KMoOsO6 (P-31m)
functional: DFT (r2SCAN)
density of states within about 0.4 eV of the Fermi level: 0.403 states/eV per atom
spin polarisation near the Fermi level: 20.06 %
largest spin moment on one atom: 0.503 μB

Cd2Mg3S3Se2 (Imm2)
functional: DFT (r2SCAN)
lattice constant a: 4.143 Å
lattice constant b: 4.158 Å
lattice constant c: 29.05 Å
density: 3.662 g/cm³
mean distance to the nearest neighbour: 2.499 Å
shortest distance from Cd to its first shell of neighbours: 2.557 Å

CoNiAg14 (Cmmm)
functional: DFT (LDA)
density of states within about 0.4 eV of the Fermi level: 0.576 states/eV per atom
spin polarisation near the Fermi level: -30.63 %
largest spin moment on one atom: 1.482 μB

YCo2NiGa4 (R-3m)
functional: SevenNet-l3i5 (machine-learned potential)
shear modulus (Hill average): 34.51 GPa
Young's modulus (Hill average): 93.53 GPa
elastic constant C11: 193.0 GPa
elastic constant C12: 95.84 GPa
elastic constant C13: 73.72 GPa
elastic constant C33: 127.5 GPa

RbLi3Ta4O12 (Im-3)
functional: DFT-PBEsol
density: 7.578 g/cm³
mean distance to the nearest neighbour: 2.053 Å
lattice constant a: 7.651 Å
mean distance from the Rb site to its 12 nearest neighbours: 2.744 Å

K2NaLaF6 (P4/mbm)
functional: MS1
electron effective mass: 0.65 electron masses

HfTe2 (P-3m1)
functional: optB88-vdW
lowest optical phonon at the zone centre (negative if imaginary): 74.29 cm⁻¹

C22H12N2O2S (P-1), at 1 GPa
functional: r²SCAN+D3(BJ)
remark: doubtful
hole mass (harmonic mean over directions): 5.020 m_e

Cu4MnTe4 (I-42m)
functional: HSE03
calculated band gap: 0.00 eV

tetragonal LaVO4, +1% [100] uniaxial strain
functional: DFT (r2SCAN)
energy relative to the unstrained cell: 0.702 meV/atom
uniaxial stress, positive in tension: 1.759 GPa

Cu2ZnPbS2Se2 (Fmm2)
functional: DFT (r2SCAN)
density of states within about 0.2 eV of the Fermi level: 0.285 states/eV per atom
shear modulus (Hill average): 22.68 GPa
Young's modulus (Hill average): 60.86 GPa
Poisson's ratio (Hill average): 0.342
longitudinal speed of sound in a polycrystal: 4.032 km/s
transverse speed of sound in a polycrystal: 1.977 km/s

K2PdCu2Cl8 (C2/m)
functional: DFT-PBEsol
mean distance from the Cu site to its 2 nearest neighbours: 2.194 Å

Hf5S6Te4 (P3m1)
functional: r²SCAN+D3(BJ)
density of states within about 0.4 eV of the Fermi level: 0.207 states/eV per atom

Gd2AgZn (P4/mmm), biaxially strained by -1% in the (001) plane
functional: SevenNet-0 (machine-learned potential)
volume: 24.0 Å³ per atom

Pd8SeS (P-4), +1.6% [100] uniaxial strain
functional: DFT (r2SCAN)
calculated band gap: 0.00 eV

FeIrPt6 (I4/mmm)
functional: PET-OMat-S (machine-learned potential)
volume: 15.1 Å³ per atom

Ta7Pd (Pm-3)
functional: DFT (r2SCAN)
density of states within about 0.2 eV of the Fermi level: 1.060 states/eV per atom
shear modulus (Hill average): 86.16 GPa
Young's modulus (Hill average): 227.6 GPa
elastic constant C11: 359.1 GPa
elastic constant C12: 137.9 GPa
elastic constant C44: 72.86 GPa

HfFe2 (Fd-3m)
functional: MS-B86bl
density of states within about 0.2 eV of the Fermi level: 0.567 states/eV per atom
spin polarisation near the Fermi level: -0.13 %
largest spin moment on one atom: 2.023 μB

MgCrF5 (C2/c), spins parallel
functional: DFT-PBEsol
lattice constant a: 8.363 Å
lattice constant b: 6.105 Å
lattice constant c: 7.224 Å
density: 3.421 g/cm³
mean distance to the nearest neighbour: 1.895 Å

InCuTiCl6 (P312), biaxially strained by -0.75% in the (0001) plane
functional: hybrid DFT (HSE06)
volume: 27.5 Å³ per atom

AlAsSSe3 (P1), uniaxial [010] strain of +1.6%, laterally clamped
functional: hybrid DFT (HSE06)
calculated smallest direct gap: 2.148 eV
energy relative to the unstrained cell: 0.670 meV/atom
uniaxial stress, positive in tension: 0.485 GPa

Si2CGe (Pmc21), biaxially strained by -1.5% in the (100) plane
functional: SCAN
density of states within about 0.2 eV of the Fermi level: 0.054 states/eV per atom

WAl5 (R32)
functional: DFT (r2SCAN)
formation energy: -0.17 eV per atom

Sn4GeSi3 (P3m1)
functional: MACE-MPA-0 (machine-learned potential)
remark: without LO-TO splitting
highest zone-center phonon: 361 cm⁻¹